When monoclinic La6As2PSb3 (No. 12) is calculated with GGA-PBEsol, the a-axis lattice constant is 7.635 Å, the cell length b is 13.22 Å, the cell parameter along the c axis is 7.707 Å, the mass density is 6.238 g/cc, the average nearest-neighbor distance is 3.078 Å and the cell angle beta (conventional cell) is 109.3 °.
We ran GGA-PBEsol on orthorhombic SrCaMgAsBi (No. 36) (remark: without LO-TO splitting) and found that its highest phonon wavenumber at q = 0 (without LO–TO splitting) is 262 1/cm.
When orthorhombic ordered YSc0.5In0.5N2 (No. 47) (at 10 GPa) is calculated with GGA-PBEsol, the theoretical band-gap energy is 0.6 eV.
We ran GGA-PBEsol on hexagonal Ca2NI (No. 194) (+2% biaxial strain in the (10-10) plane) and found that its average volume per atom is 23 Å^3/atom.
We ran r²SCAN on monoclinic ThK2GeSeS3 (No. 6) (remark: without LO-TO splitting) and found that its highest phonon wavenumber at q = 0 (without LO–TO splitting) is 286 1/cm.
We ran DFT-LDA on tetragonal Mg4CsPAs2 (No. 123) (at 1.5 GPa) and found that its theoretical direct band gap is 0.957 eV.
When hexagonal Zn4PtHf (No. 191) is calculated with r²SCAN, the mass density is 11.63 g/cc, the average nearest-neighbor distance is 2.597 Å, the a-axis lattice constant is 4.299 Å, the cell parameter along the c axis is 5.666 Å and the mean bond length between the Pt site and its 14 nearest neighbours is 2.824 Å.
When trigonal CrW2Se4Te2 (No. 156) is calculated with optB88-vdW (remark: not the ground state; doubtful), the average volume per atom is 23 Å^3/atom.
When tetragonal NbGeP (No. 129) is calculated with r²SCAN, the mass density is 6.789 g/cc, the average nearest-neighbor distance is 2.573 Å, the a-axis lattice constant is 3.507 Å, the cell parameter along the c axis is 7.816 Å and the mean bond length between the Nb site and its 9 nearest neighbours is 2.695 Å.
When monoclinic ordered Mg0.5Cd0.25Zn0.25O (No. 8) (+1% biaxial strain in the (001) plane) is calculated with HSE, the theoretical direct band gap is 2.943 eV.
We ran r²SCAN+rVV10 on hexagonal In2Ni3Ge (No. 191) (on the lattice of Ni3In2Sn) and found that its net magnetic moment μ is 0.1 μB per atom.
When trigonal CdCa2Te3 (No. 164) is calculated with DD-r²SCANH, the theoretical direct band gap is 2.741 eV.
We ran GGA-PBEsol on tetragonal W2SiP (No. 99) and found that its bulk modulus is 255 GPa.
We ran GGA-PBEsol on orthorhombic ordered In0.75Al0.25P0.75Sb0.25 (No. 25) (remark: without LO-TO splitting) and found that its highest phonon wavenumber at q = 0 (without LO–TO splitting) is 391 1/cm.
We ran r²SCAN on SnNb4Ge5 (R3m) (remark: without LO-TO splitting) and found that its highest phonon wavenumber at q = 0 (without LO–TO splitting) is 257 1/cm.
We ran rVV10 on SICl (P1) (remark: doubtful: it relaxed to a cell whose proportions differ from the given one's by over 8%; without LO-TO splitting) and found that its highest phonon wavenumber at q = 0 (without LO–TO splitting) is 426 1/cm.
We ran r²SCAN on alpha-tantalum hemicarbide (No. 164) and found that its DOS near EF (about ±0.2 eV) is 0.224 states/eV per atom, its Fermi velocity averaged over the Fermi surface is 5.017 10⁵ m/s, its directionally averaged bare plasma frequency is 3.809 eV, its intraband plasma energy for polarisation parallel to the basal plane is 3.665 eV, its ωp ∥ c is 4.083 eV and its product of resistivity and electron mean free path, averaged over directions is 22.43 10⁻¹⁶ Ω m².
When monoclinic AuPS2 (No. 6) is calculated with r²SCAN+D4, the formation enthalpy is -0.2 eV per atom.
When orthorhombic CaHfO3 (calcium hafnate) (No. 74) is calculated with HSE, the theoretical band-gap energy is 5.7 eV.
We ran MS-PBEl on Li2CdGeS2Se2 (C2) (remark: doubtful) and found that its hole effective mass mh* harmonically averaged over directions is 0.614 m_e.
We ran GGA-PBEsol on SnSiGe2 (Pmm2) (at 4.5 GPa) and found that its average volume per atom is 23 Å^3/atom.
We ran r²SCAN+D4 on NaLiCdO2 (P3m1) (+3% biaxial strain in the (11-20) plane, other dimensions held) and found that its frequency of the lowest Γ-point optical mode (negative values denote imaginary frequencies) is 113.6 1/cm, its average ε∞ is 3.903 and its polarization-averaged long-wavelength refractive index is 1.976.
We ran GGA-PBEsol on trigonal Al3GaSc2N6 (No. 156) and found that its frequency of the lowest Γ-point optical mode (negative values denote imaginary frequencies) is 102.2 1/cm, its average ε∞ is 7.548, its κl,avg (300 K) is 11.62 W/mK, its phonon thermal conductivity perpendicular to the c-axis at 300 K is 13.46 W/mK, its lattice thermal conductivity (κxx + κyy + κzz)/3 at 300 K with one isotope per element is 11.66 W/mK and its polarization-averaged long-wavelength refractive index is 2.747.
We ran HSE on cubic CuAgRhTa (No. 216) and found that its average volume per atom is 15 Å^3/atom.